Computed values

With DFT (PBEsol), we obtain for Ag2GaAlO4 (space group Pmma) (remark: without LO-TO splitting) a maximum zone-center phonon frequency (no LO-TO splitting) of 711 cm^-1.

With DFT (PBEsol), we obtain for Ag1 Pt1 (space group No. 129) a ρ(300 K) of 11 μΩ·cm.